{"compound": "Ca2EuZn2Ga", "space_group": "I4/mmm", "method": "r2SCAN", "energy of mixing from Ca3Zn2Ga and Eu3Zn2Ga in the P4/mmm structure [meV/atom]": -7.848, "Poisson's ratio (Hill average)": 0.223, "longitudinal speed of sound in a polycrystal [km/s]": 3.897, "transverse speed of sound in a polycrystal [km/s]": 2.325, "elastic Debye temperature [K]": 262.6}